Computed values

Task: estimate the r2SCAN result for Mo on Al's site in wurtzite AlN (P63mc) (net spin 3 μB at charge 0 and 4 μB at charge -1, in a metastable form at charge 0) (remark: such values missed their lab check).
Answer: ΔE_rel at q = 0, initial geometry q = -1 0.74 eV, Huang–Rhys S of the final charge state 0 after a vertical transition at the geometry of charge state -1 20, energy of the effective phonon mode at charge 0, 1D configuration coordinate for the 0/-1 transition 30 meV, ΔE_rel at q = -1, initial geometry q = 0 0.68 eV, Huang–Rhys S of the final charge state -1 after a vertical transition at the geometry of charge state 0 17 and energy of the effective phonon mode at charge -1, 1D configuration coordinate for the 0/-1 transition 31 meV

Q: What does HSE06 give for Mg on C's site next to a vacancy of C in C (Fd-3m) (charge +1, spin 3/2, about C2h symmetry, nucleus: Mg with 6 C at 2.09 to 2.10 Å, part of the defect, 2.1 Å from the atom with the most spin) (remark: a state with opposed spins is lower; the ground state is unsure)?
A: The ²⁵Mg nuclear quadrupole coupling constant is -26.7 MHz, the quadrupole asymmetry parameter is 0.02, the net unpaired spin inside the atomic Voronoi polyhedron is 0.154 electrons, the atomic s spin population ρ_s (PAW sphere) is -0.011 electrons, the net p-electron spin within the atom's projector augmented-wave sphere is 0.056 electrons and the atomic d spin population ρ_d (PAW sphere) is 0.029 electrons.

Task: estimate the rev-vdW-DF2 result for the reaction CH2CH* → C2H2* + H* on Al/Ru-terminated RuAl(110) (remark: this method missed its lab check; the saddle is mainly another motion than the bond's breaking).
Answer: E_a from the adsorbed reactant 0.42 eV

Q: What does BEEF-vdW on rev-vdW-DF2 geometries give for an ordered monolayer of the carboxylic acid C12H25NO2 (R-COOH → RCOO* + ½ H2, R = 11-aminoundecyl) on clean nickel (111) surface (4.81 molecules per nm², 1 per cell) (remark: not checked against measurements)?
A: The reaction energy per molecule relative to the uncoated surface and gas-phase molecules (negative = favorable) is -1.40 eV and the substrate workfunction (WF) before SAM deposition is 5.28 eV.

Q: What does rev-vdW-DF2 give for the band of the Si-O stretch of OH bonded to Si (mixed with the bend of OH bonded to Si; motion of the slab's own bonds; the higher in wavenumber of 2 such; 2 modes per cell) at the reacting site before the step O-H* + Hf(MeCp)2Me(OMe) → O-Hf(MeCp)2Me* + MeOH on α-cristobalite SiO2(101) with 4.9 single silanols per nm² (1.6 nm² cell) (remark: such values missed their lab check in r2SCAN+rVV10)?
A: The intensity-weighted band centre (harmonic) is 939 cm⁻¹.

Q: What does rev-vdW-DF2 give for CH3C(CH2)NCH adsorbed on Ni/Si-terminated NiSi(010) (axes b < a < c)?
A: The shortest C–Si bond length between adsorbate and surface is 1.84 angstrom, the shortest C–Ni bond length between adsorbate and surface is 2.13 angstrom, the shortest N–Si bond length between adsorbate and surface is 1.89 angstrom, the longest intra-adsorbate C-N bond length is 1.43 angstrom and the maximum C–C bond distance in the adsorbate is 1.49 angstrom.

Task: estimate the rev-vdW-DF2 result for dissociation of adsorbed Rh(cyclo[CCH2CH2CHCHCH2CH2CH]) into Rh* and cyclo[CCH2CH2CHCHCH2CH2CH]* on Rh(100).
Answer: length of the breaking Rh-C bond in the transition state 2.63 angstrom, magnitude of the imaginary vibrational wavenumber at the saddle point, slab kept rigid 122 cm⁻¹, Q_ads^TS (Bader, net) -0.28 e and ZPE correction to the forward barrier -0.09 eV

Q: What does ωB97X-D3(BJ) give for the reactant complex of the gas-phase protolysis HfCl4 + CH3CH2OH → Hf(CH3CH2O)Cl3 + HCl (singlet)?
A: The Hf–Cl distance (bond broken in the reaction) is 2.37 angstrom, the Mayer bond order (MBO) of the Hf–Cl bond cleaved during the reaction is 1.00, the H–O distance (bond broken in the reaction) is 0.97 angstrom, the Mayer bond order (MBO) of the H–O bond cleaved during the reaction is 0.94, the hafnium–oxygen distance for the bond that the reaction forms is 2.28 angstrom and the Hf-O Mayer bond order (bond formed by the reaction) is 0.34.

Task: estimate the r2SCAN result for Rh on Ti's site in amorphous TiSi (mean over sites) (remark: not checked against measurements; a learned potential made the glass; some hops don't start from their lowest state; some hops differ from the host atom's; sites were chosen for an easy hop of the host's atom).
Answer: vacancy binding energy, E_b, with a neighbouring Ti vacancy (positive if attractive) -0.30 eV and Q − Q_self for the vacancy hop, with Ti as the self-diffusing atom (barrier difference less binding) 0.07 eV

Q: What does HISS give for O at an interstitial site near the interface between the MoS2 monolayer and its amorphous HfO2 overlayer (0.0 Å into the monolayer MoS2 from interface 2, bonded to 1 Hf + 1 S at charge 0, bonded to 1 Hf + 1 S at charge -2) (remark: one site in one model; includes a wider rearrangement of the stack; not converged with the cell's size; the same calculation in HSE06 missed its lab check)?
A: The U_eff (q = -1) is -0.10 eV.

Task: estimate the r²SCAN+rVV10 result for the band of the O-H stretch of OH bonded to Ga and W (one mode per cell) at the reacting site after the step O-WF5* + H2O → O-WF4(OH)* + HF (earlier: WF6 binds at O-H and loses F as HF) on a-InGaZnO4 (6.9 OH/nm²) (1.2 nm² cell) (remark: such values missed their lab check in r2SCAN+rVV10; one small patch, and a learned potential made the glass; the product may have lower forms).
Answer: wave number (harmonic) 3797 cm⁻¹, anharmonic vibrational frequency in the Morse approximation 3612 cm⁻¹ and harmonic frequency of the deuterated isotopologue (D replacing H) 2765 cm⁻¹

Task: estimate the r²SCAN with HSE06 band edges result for Au on Al's site in GaAl3P4 (P-43m) (an ordered alloy).
Answer: upper limit of the stable charge-state range 1 e and q_min (lowest stable charge state) -2 e

Q: What does r²SCAN+rVV10 give for the reaction Zn(C2H5)2(g) → ZnC2H5* + C2H5* (dissociative adsorption; ZnC2H5 goes to the As atom and C2H5 to the Ga atom) at two bonded surface atoms (bare Ga and bare As) on clean GaAs(110) (1.35 nm² cell)?
A: The Zn-As bond length of the newly formed bond in the product is 2.35 angstrom and the C-Ga bond length of the newly formed bond in the product is 1.99 angstrom.

Task: estimate the HSE06 on r²SCAN geometries result for an O atom (bonded to 2 In and 2 Zn at 1.90 to 2.33 Å) in amorphous In-Ga-Zn oxide (In:Ga:Zn = 1:3:6) (defect-free, quenched sample 8) (remark: such values missed their lab check; a learned potential made the glass).
Answer: ¹⁷O C_Q -2.99 MHz

Q: What does r2SCAN give for an O atom (bonded to 4 In at 2.07 to 2.36 Å) in indium gallium oxide (amorphous, 3 In per 1 Ga) (defect-free, quenched sample 8) (remark: such values missed their lab check; a learned potential made the glass)?
A: The ¹⁷O C_Q is -1.55 MHz and the η (EFG) is 0.89.

Task: estimate the r2SCAN result for S substituting for Al at the coincidence interface of RuAl(110) with N-terminated TiN(111) (one solute atom per 1.64 nm², matched at 13:21 surface cells, rotated by 11.3°, TiN strained by 1.7% and -1.2%) (remark: not checked against measurements; an idealized interface, with no sites tried inside the TiN; the host has moments that may be an artifact; may not be fully relaxed).
Answer: E_seg^surf for solute left on TiN after separation (reference: substitutional site in bulk RuAl, negative if bound) 2.03 eV